DFT results

LaRh4Ge2(100) in P42/mnm (11.6 Å film) was studied in PET-OMAD-S (machine-learned potential), where its surface energy σ equals 1.82 J m⁻². Within PBEsol, a neutral vacant yttrium site (Va_Y) in Y2IrGa in P4/mmm (32-atom cell) is found to have a D(E) averaged from about 0.4 eV below to about 0.4 eV above E_F of 0.580 states/eV per atom. CdZn4S4Se in I-4m2 was studied in Stillinger-Weber (force field), where its lowest zone-center optical phonon frequency (negative if imaginary) equals 55.20 cm-1. Within HSE06, substitutional titanium on the vanadium site (Ti_V) (13-fold site) in a sheet of V3S2 (16.7% Ti) (remark: doubtful) is found to have an electron work function of 4.23 eV. Substitutional titanium on the selenium site (Ti_Se) (site 2 of 2) in beta-SeO2 (1 in 8) was studied in HSE06, where its theoretical maximum bandgap in the neighbourhood of the Fermi energy equals 4.497 eV and its theoretical energy gap between occupied and unoccupied states equals 4.497 eV. Within r²SCAN, Pt substituting for Ir in VIr3 in Pm-3m (1 in 24) is found to have a D(E) averaged from about 0.4 eV below to about 0.4 eV above E_F of 0.604 states/eV per atom. Within r²SCAN, a neutral vacant gold site (Va_Au) in Ca4PdAu2Ag in R-3m (32-atom cell, from the pure elements) is found to have a defect formation enthalpy ΔH_f of 1.65 eV. Within r²SCAN, Li4SnPbI8 in P-1 (remark: doubtful: it includes the strain energy of another functional's geometry) is found to have an alloy formation enthalpy from the C2/m parent compounds Li2SnI4 and Li2PbI4 of 0.260 meV per atom. Within HSE06, Ni3Pt5Pd6Al2 in C2 (remark: doubtful) is found to have a magnetic moment of 0.31 μ_B/atom. Within r²SCAN, K2NaCdF6(100) in I4/m (9.0 Å film) is found to have an electron work function of 8.02 eV. Within LDA, Zr6InAl in Pm-3 is found to have a D(E) averaged from about 0.4 eV below to about 0.4 eV above E_F of 1.149 states/eV per atom. Ca3W2N6(101) in I4/mmm (7.6 Å film) was studied in LDA, where its ionization potential (IP) equals 4.28 eV. Within r²SCAN, substitutional zirconium on the hafnium site (Zr_Hf) (13-fold site) in Hf4Pd in I4/mmm (1 in 20) is found to have a D(E) averaged from about 0.4 eV below to about 0.4 eV above E_F of 0.949 states/eV per atom. B on the Zn site (site 2 of 2) in CdTe3Zn2 in #20 (substitution level 1/8) was studied in r²SCAN, where its lattice parameter along the a axis equals 6.256 Å, its length of lattice vector b equals 18.41 Å, its length of lattice vector c equals 6.238 Å, its average of the 4 shortest interatomic distances from the doping site equals 2.406 Å and its ΔV_atom/V_atom equals -2.351 %. Within PBEsol+DMFT, Ta2Nb3Fe in Cm is found to have a theoretical E_gap of 0.00 eV. Substitutional iodine on the tellurium site (I_Te) (site 3 of 3) in Sr2GeTe4 in Ama2 (1 in 16) was studied in LDA (remark: doubtful: it includes the strain energy of another functional's geometry), where its substitution energy E_sub equals -0.53 eV.